orthorhombic MgGeN$_2$ [Pna2$_1$, no. 33], N$_{\mathrm{i}}$; r2SCAN with HSE06 band edges; unpaired electrons (charge +3) 0.00; unpaired electrons (charge +2) 1; unpaired electrons (charge +1) 0.00; unpaired electrons (charge 0) 1; unpaired electrons (charge -1) 0.00
alpha-Mg$_2$P$_2$O$_7$(010) surface [P2$_1$/c, no. 14], outermost layer Mg, subsurface Mg and 2 O, from the bulk band edges; hybrid DFT (HSE06); electron affinity 0.28 eV
SrTa4O11 [P6322], neutral Ta vacancy, site 6g at 0.64 0 0, Ta-rich; DFT (r2SCAN); defect formation energy 15.17 eV
MgGa$_2$O$_4$(100) surface [P4$_1$22, no. 91], outermost layer a half layer of Ga$_2$O$_4$, subsurface MgGa$_3$O$_4$, from the bulk band edges; hybrid DFT (HSE06); electron affinity 3.94 eV
Ba$_3$(BO$_3$)P [P6$_3$/mmc, no. 194], v$_{\mathrm{P}}$; DD-RSH-CAM (remark: further charges may be stable); transition level above valence band (+3/+2) 0.02 eV; transition level below conduction band (+3/+2) 2.86 eV; transition level above valence band (+2/+1) 1.17 eV; transition level below conduction band (+2/+1) 1.71 eV
rocksalt PbS, Cl$_{\mathrm{S}}$; hybrid DFT (HSE06) (remark: further charges may be stable); transition level above valence band (+1/0) 0.81 eV; transition level below conduction band (+1/0) 0.00 eV
MgSi$_2$ [R$\bar{3}$m, no. 166], v$_{\mathrm{Si}}$ migration, path: the easiest; r2SCAN on a learned potential's paths; migration barrier 0.27 eV
Ba$_4$Nb$_{0.25}$Ta$_{1.75}$O$_9$ [P6$_3$/m, no. 176], random solid solution; DFT (r2SCAN); energy of formation -3.22 eV per atom
SrAg2SiS4 [I222], Cd on Ag's site; r2SCAN with HSE06 band edges; unpaired electrons (charge +1) 0.00; unpaired electrons (charge 0) 1; unpaired electrons (charge -1) 0.00
HfO2 [Pca21], Ta on Hf's site next to interstitial H; DFT (r2SCAN) (remark: some electrons of Ta_Hf–H_i(-5) may be the host's own; some electrons of Ta_Hf(-4) may be the host's own); binding energy (positive if they attract) (Ta_Hf(-4) + H_i(-1) → Ta_Hf–H_i(-5)) 0.10 eV
Ga3AlN4 [P-43m], N on Ga's site; r2SCAN with HSE06 band edges; zero phonon line (hole capture at charge 0) 2.16 eV; relaxation energy (hole capture at charge 0) 1.20 eV; mean phonon energy (hole capture at charge 0) 31 meV; lower bound on the Huang Rhys factor (hole capture at charge 0) 38.3; classical barrier to nonradiative capture (hole capture at charge 0) 0.19 eV; emission peak if radiative (hole capture at charge 0) 0.96 eV
chalcopyrite CuBSe2 [I-42d], (102) surface, ending in Se over Cu2B2Se2; DFT (r2SCAN); outer atoms move out from slab middle (Se) 0.30 Å
Gd$_3$CoNi(20$\bar{1}$) surface [C2/m, no. 12], outermost layer Gd, subsurface Gd and Co; DFT (r2SCAN); tensile surface stress averaged over directions 1.2 N/m
Cs$_2$ZrF$_6$ [P$\bar{3}$m1, no. 164], v$_{\mathrm{F}}$; hybrid DFT (HSE06); transition level above valence band (+1/0) 7.24 eV; transition level below conduction band (+1/0) 1.98 eV; transition level above valence band (0/-1) 8.73 eV; transition level below conduction band (0/-1) 0.49 eV
BaRu$_4$Sb$_{12}$(110) surface [Im$\bar{3}$, no. 204], outermost layer 2 Sb, subsurface Ru$_2$Sb$_2$ and, on the other side, outermost layer Sb, subsurface 2 Sb; DFT (r2SCAN); mean surface energy 0.98 J/m²; mean tensile surface stress averaged over directions 0.0 N/m
CuMgInTe$_3$ [Cm, no. 8], H$_{\mathrm{i}}$, at the defect's most favorable μ limit; r2SCAN+rVV10 with HSE06 band edges; formation energy with Fermi level in mid gap 1.67 eV